amorphous Al2O3 with 7.2 OH per nm², reaction O-[C3H9Si]* + AlMe3 → O-AlMe2* + [C3H9Si]Me (AlMe3 = trimethylaluminium) at a full inhibitor layer of (dimethylamino)trimethylsilane (bound by SiMe3(NMe2) + H* → SiC3H9* + C2H7N; 2.7 per nm²), less one molecule per cell,, 1.11 nm² cell
functional: optB88-vdW//r²SCAN+rVV10
remark: not checked against measurements; from a constrained structure, not a true saddle; one patch of a glass that a learned potential made; the slab has a lower form
E_TS − E(separated reactants): 0.24 eV
barrier height measured from the adsorbed state: 2.08 eV

a-SiO2 (4.1 OH/nm²), reaction O-H* + Mo(cht)(CO)3 → O-Mo(CO)3(cht·H)* (Mo(cht)(CO)3 = tricarbonyl(cycloheptatriene)molybdenum) at a full inhibitor layer of trimethoxy(propyl)silane (bound by Si(nPr)(OMe)3 + H* → SiC5H13O2* + CH4O; 2.8 per nm²), 1.45 nm² cell
functional: r²SCAN+rVV10
remark: not checked against measurements; from a constrained structure, not a true saddle; one patch of a glass that a learned potential made; the slab has a lower form
E_TS − E(separated reactants): 2.29 eV
barrier height measured from the adsorbed state: 2.89 eV
change in transition-state energy on inhibition, inhibited minus uninhibited, most favourable site on each surface: 2.24 eV

non-crystalline SiCN hydrogenated to 39 at.% H (cell formula Si36N22C28H54), reaction Si-H + CH3OH → Si-OCH3 + H2 of one molecule with one Si-H bond, at one 1.49 Å bond picked as typical, with the attacked Si bonded to 1 H, 2 N and 1 C, and the leaving H to 1 Si
functional: PBE0-D3(BJ) on r²SCAN+rVV10 geometries
remark: barely checked against measurements; the glass is a bond-switching model; probably about 0.2 eV too low, to judge by coupled cluster on molecules
relative TS energy ΔE_TS (w.r.t. the gas-phase reactant and guest-free glass): 1.52 eV
activation energy relative to the molecule's lowest-energy state next to the bond: 2.08 eV

amorphous Si3N4 with 4.3 NH2 and 4.3 NH per nm², reaction N-H* + Ru(PhEt)(Et-chd) → N-Ru(Et-chd)(PhEt·H)* (Ru(PhEt)(Et-chd) = (1-ethyl-1,4-cyclohexadiene)(ethylbenzene)ruthenium) at a full inhibitor layer of acetic acid (bound by AcOH + NH2* → C2H3O2* + NH3; 4.3 per nm²), 1.16 nm² cell
functional: optB88-vdW//r²SCAN+rVV10
remark: not checked against measurements; its edge-sharing tetrahedra may be unusually reactive; one patch of a glass that a learned potential made; the slab has a lower form
E_TS − E(separated reactants): 2.06 eV
change in transition-state energy on inhibition, inhibited minus uninhibited, most favourable site on each surface: 1.34 eV
reaction energy to the adsorbed products, relative to the separated reactants: 1.57 eV